r2SCAN+rVV10, without spin-orbit coupling, averaged at 300 K, over all directions run on (AsH₃)(H₂S)₇(As₄S₄)₄ (P1, no. 1) finished: mean hole mass = 2.76 mₑ
DFT (r2SCAN) run on RhTaO₄(1 0 0) surface (I4₁md, no. 109) finished: adsorption energy of whole CH4 in r2SCAN = -0.60 eV
r2SCAN+rVV10 run on LiMgSb (P4₂/mmc, no. 131) finished: density = 3.52 g/cm³, energy above competing phases = 17 meV/atom, cohesive energy = 2.74 eV/atom
hybrid DFT (HSE06) run on Mg₂NbN₃ (C2/c, no. 15) finished: formation energy = -1.10 eV/atom
r2SCAN+rVV10 run on BiCdO2Cl (P4mm), (100) surface (remark: perhaps lowered by a distortion) finished: surface energy = 0.70 J/m2
r2SCAN+rVV10 run on CaSnTeO₆ (P3̄1c, no. 163) finished: net magnetic moment = 0.00 μB/atom
DFT (r2SCAN) run on MnCo4Al5 (R-3m), species: O2 finished: energy given off on taking up O2 = 10.29 eV per molecule, mass that the first step takes up as O2 = 5.6 %
DFT-LDA run on La₂Pt₆Si(202̄5) surface (R3̄m, no. 166) finished: work function = 4.46 eV